DFT results

a-SiO2 (4.1 OH/nm²), reaction O-H* + HfI4 → O-HfI3* + HI at a full inhibitor layer of acetic acid (bound by AcOH + OH* → C2H3O2* + H2O; 3.4 per nm²), lateral cell area: 1.45 nm²
functional: r²SCAN+rVV10
remark: not checked against measurements; one patch of a glass that a learned potential made; the slab has a lower form
ΔE_rxn (separated reactants → adsorbed products): -1.05 eV
net reaction energy with reactants and products at infinite separation: -0.60 eV

monoclinic (P21/c) HfO2 with Al on 12.5% of the cation sites and compensating vacancies on 3.12% of the O sites, with the dopants filling adjacent cation planes in turn, normal to the polar phase's a axis, no applied stress or strain, modeled with a Hf28Al4O62 cell
functional: r²SCAN+rVV10
effective coordination number of Al: 5.2
average bond distance of Al to its bonded neighbors: 1.909 Å
effective coordination number of Hf: 6.6
average bond distance of Hf to its bonded neighbors: 2.118 Å
effective coordination number of O: 3.3
average bond distance of O to its bonded neighbors: 2.088 Å

OH-terminated m-HfO2(-111) (terminal OH: 2.3 nm⁻², bridging OH: 2.3 nm⁻²), surface Hf atom (bonded to 7 O and H; 2.0 Å below the adsorbate-free surface's top heavy atom) beside intact adsorbed trisilylamine, 0.76 nm⁻² coverage
functional: r²SCAN on r²SCAN+rVV10 geometries
ground-state q_Bader(Hf): 2.62 e
Bader charge of Hf with the core hole (hole charge included): 2.72 e

bare W(110) surface, reaction Ta(NtBu)(NMe2)3 → C10H26N4Ta* + H* (by C-H scission; Ta(NtBu)(NMe2)3 = (tert-butylimido)tris(dimethylamido)tantalum), supercell area 1.13 nm², p_gas = 10 Pa
functional: transition-state theory on rev-vdW-DF2//r²SCAN+rVV10
remark: this method missed its lab check on sticking probabilities; with estimated vibrations
Arrhenius activation energy for reaction from the adsorbed state (250 °C): 0.44 eV
log10(k/s⁻¹) from the adsorbed state at 250 °C: 9.1
log10 of the back-reaction rate constant in s⁻¹ at 250 °C: -3.0
log10 of the fraction of impinging molecules that react at 250 °C: 0.0